Calculated properties

M06-SX gives CuInSi2O6 [R3, no. 146] ((0001) plane strained biaxially by +1%, remaining dimensions unchanged) a theoretical smallest direct gap of 3.079 eV.